BP (space group F-43m) doped with Se to 2.7×10²¹ cm⁻³ (6.25% substitution of P), neutral impurities periodically arranged on sites of -43m symmetry, cell dimensions from r2SCAN for the undoped crystal
functional: r²SCAN
remark: not checked against measurements
mean nearest-neighbor distance of Se: 2.083 Å
displacement of Se from the lattice site: 0.00 Å
mean nearest-neighbor distance of the replaced atom in the undoped host: 1.964 Å